First-principles data

Compound & Symmetry & Theory & Long-wavelength refractive index & High-frequency dielectric constant ε$_{∞}$ & Index of refraction at 589 nm & Static electronic birefringence & 589 nm birefringence & Abbe number & experimental value \\
\hline
Pb3(AsO4)2 & R-3m & r2SCAN shifted to the HSE06 gap & 2.13 & 4.56 & 2.20 & 0.041 & 0.044 & 25 & Pb3(AsO4)2 (P21/c): refractive index 2.14 (at 589 nm) \\
monoclinic Rb$_{3}$LaY$_{2}$S$_{6}$ (rubidium lanthanum yttrium sulfide) & C2/m & r2SCAN+rVV10 shifted to the HSE06 gap & 2.13 & 4.53 & 2.22 & 0.087 & 0.108 & 16 & - \\